Q: What does DFT-LDA give for tetragonal Ca2Mn5Al3 (space group I4/mmm, no. 139)?
A: The energy gain of noncollinear order over the lowest collinear state is 50.6 meV per magnetic atom, the stabilisation energy of non-collinear magnetic order at fixed crystal structure is 52.4 meV per magnetic atom, the E(lowest coplanar or collinear) − E(noncoplanar) is 0.0 meV per magnetic atom, the energy gain of the lowest magnetic state found (collinear or noncollinear) over the trial's own order is 66.0 meV per magnetic atom, the ∠(S_i, S_j) for the closest spins that are neither parallel nor antiparallel is 131 degrees and the net magnetization per magnetic atom after relaxation of the spin directions is 1.09 Bohr magnetons.

Task: estimate the DFT (r2SCAN) result for tetragonal CaFe4Al8 (space group I4/mmm, no. 139).
Answer: energy gain of noncollinear order over the lowest collinear state 0.0 meV per magnetic atom, stabilisation energy of non-collinear magnetic order at fixed crystal structure 0.0 meV per magnetic atom, E(lowest coplanar or collinear) − E(noncoplanar) 0.0 meV per magnetic atom, energy gain of the lowest magnetic state found (collinear or noncollinear) over the trial's own order 0.0 meV per magnetic atom, net magnetization per magnetic atom after relaxation of the spin directions 1.93 Bohr magnetons and μ₀M (noncollinearity allowed) 0.47 T

Q: What does DFT (r2SCAN) give for trigonal Tl4Ca3Mn2S7 (space group P3m1, no. 156)?
A: The energy gain of noncollinear order over the lowest collinear state is 0.0 meV per magnetic atom, the stabilisation energy of non-collinear magnetic order at fixed crystal structure is 0.0 meV per magnetic atom, the E(lowest coplanar or collinear) − E(noncoplanar) is 0.0 meV per magnetic atom, the energy gain of the lowest magnetic state found (collinear or noncollinear) over the trial's own order is 0.0 meV per magnetic atom, the net magnetization per magnetic atom after relaxation of the spin directions is 0.00 Bohr magnetons and the μ₀M (noncollinearity allowed) is 0.00 T.

Task: estimate the DFT (r2SCAN) result for Fe4Pt9Au3 (space group Pm-3m).
Answer: energy gain of noncollinear order over the lowest collinear state 0.0 meV per magnetic atom, stabilisation energy of non-collinear magnetic order at fixed crystal structure 0.0 meV per magnetic atom, E(lowest coplanar or collinear) − E(noncoplanar) 0.0 meV per magnetic atom, energy gain of the lowest magnetic state found (collinear or noncollinear) over the trial's own order 0.0 meV per magnetic atom, net magnetization per magnetic atom after relaxation of the spin directions 0.00 Bohr magnetons and μ₀M (noncollinearity allowed) 0.00 T